Q: What does r²SCAN+rVV10 give for a C atom (in C6H18HfN3; bonded to 3 H and N; one of 6 alike) of the adsorbed product of the step Hf(NMe2)4 → Hf(NMe2)3* + NMe2* on bare (100) face of TiN (surface coverage 0.86 nm⁻²) (remark: the program warned about the relaxation's electronic state; the product may have lower forms)?
A: The smallest bond length d(C–H) is 1.09 Å, the maximum bond distance r_max(C–H) is 1.10 Å, the C–N bond length is 1.46 Å and the height above the topmost non-hydrogen atom of the adsorbate-free surface is 2.8 Å.

Q: What does r²SCAN+rVV10 give for a C atom (in C2H3; bonded to 2 H and C, and to Ru of the surface) of reacted C2H2 (turned into C2H3 (with H from the slab, on Ru)) on Ru(0001), with a full layer of H in fcc hollows (coverage 0.99 per nm²) (remark: other products may be lower)?
A: The smallest bond length d(C–H) is 1.08 Å, the maximum bond distance r_max(C–H) is 1.09 Å, the d(C–C) is 1.40 Å, the r(C_ads–Ru_surf) is 2.30 Å and the height above the topmost non-hydrogen atom of the adsorbate-free surface is 2.4 Å.

Q: What does r²SCAN+rVV10 give for a C atom (bonded to 2 H, C and Ga) of intact adsorbed GaEt3 on clean Mo(110) surface (surface coverage 0.89 nm⁻²) (remark: at best metastable, as a reacted form is lower)?
A: The smallest bond length d(C–H) is 1.09 Å, the maximum bond distance r_max(C–H) is 1.13 Å, the d(C–C) is 1.53 Å, the C–Ga bond length is 2.01 Å and the height above the topmost non-hydrogen atom of the adsorbate-free surface is 2.8 Å.

Q: What does r²SCAN+rVV10 give for a C atom (in C8H25N4Sn; bonded to 3 H and N; one of 8 alike) of reacted Sn(NMe2)4 (turned into C8H25N4Sn (with H from the slab, on Hf and O)) on amorphous HfO2 with 6.7 OH groups/nm² (surface coverage 0.84 nm⁻²) (remark: one small patch, and a learned potential made the glass; other products may be lower)?
A: The smallest bond length d(C–H) is 1.09 Å, the maximum bond distance r_max(C–H) is 1.10 Å, the C–N bond length is 1.44 Å and the height above the topmost non-hydrogen atom of the adsorbate-free surface is 2.9 Å.